First-principles data

1. trigonal PbHgSeTe (P3m1, no. 156), at the lattice parameters of CdHgSeTe: DFT (PBEsol) density of states within about 0.2 eV of the Fermi level 0.164 states/eV per atom
2. rhombohedral vanadium monoxide (R-3m, no. 166): vdW-DF2 density of states within about 0.2 eV of the Fermi level 0.827 states/eV per atom, mean Fermi velocity 3.980 10⁵ m/s